Simulation summary

crystal	symmetry	case	method	remark	result	expt.
anatase (TiO2)	-	+1.6% biaxial strain in the (001) plane	HSE06	-	calculated Eg 3.4 eV	unstrained TiO2 (anatase, I41/amd): band gap = 3.2 eV (bulk value)
Sr2CdAsSb	No. 36	+1% biaxial strain in the (010) plane	PBEsol	without LO-TO splitting	highest-frequency Γ mode without LO–TO splitting 164 1/cm	-
KNa2Au3As2	No. 166	-	LAK	-	cell volume per atom 26 Å³ per atom	-
Pb5S2Se3	I4/mmm	-	AM05	doubtful: the gap is so narrow that the bands may be inverted	electron effective mass 0.12 m0	-
In4AuSb5	No. 44	on the lattice of In4GaSb5	PBEsol	without LO-TO splitting	highest-frequency Γ mode without LO–TO splitting 170 1/cm	-
In2AlBSb4	No. 38	-	LDA	-	density of states N(E) averaged over approximately EF ± 0.2 eV 0.062 states/eV per atom	-
LiScC	No. 216	-	DD-RSH-CAM	-	calculated Eg 1.7 eV	-
Ge2W	I4/mmm	-	TM	doubtful: the cell isn't fully relaxed	E_f -0.1 eV per atom	-
Au	Fm-3m	+0.75% uniaxial strain along [111]	r²SCAN+D4	doubtful: the k-mesh, or the interpolation on it, may be too coarse	elastic strain energy -0.152 meV per atom; σ (uniaxial, tension positive) -0.104 GPa	-
Lu3HfPd4	Cm	+1.6% uniaxial strain along [001]	HSE06	-	lowest Γ-point phonon frequency excluding acoustic modes (imaginary reported as negative) 35.90 1/cm	-
ZrTaC	R3m	-	HSE06	-	incompressibility 187 GPa	-
Sc3Pd2Zn	No. 123	-	rev-vdW-DF2	doubtful: the average over energy may be far from the value at the Fermi level itself, and can even change the other way	density of states N(E) averaged over approximately EF ± 0.2 eV 0.652 states/eV per atom	-
CdZr2Au3	P4/mmm	-	PBEsol	-	cell volume per atom 19 Å³ per atom	-
BaCa2MgSi2O8	No. 147	-	SevenNet-l3i5 (machine-learned potential)	-	E_f -3.0 eV per atom	-
TiNb6Ga	No. 38	-	r²SCAN+SOC	-	E_f -0.1 eV per atom	-
SrPbMo2O8	No. 82	-	PBEsol	-	electron effective mass 1.67 m0	-